Calculated properties

1. zirconium disulphide [Pca21], ε_[100] = -0.75%, uniaxial: DFT (PBEsol) theoretical band gap 0.9 eV [experiment: unstrained ZrS2 (P-3m1): band gap 1.82 eV]